DFT results

## GaNi<sub>4</sub>Ti (F-43m), with the lattice vectors of ZrNi<sub>4</sub>Ga
optB88-vdW results
density of states within about 0.2 eV of the Fermi energy: 0.975 states/eV per atom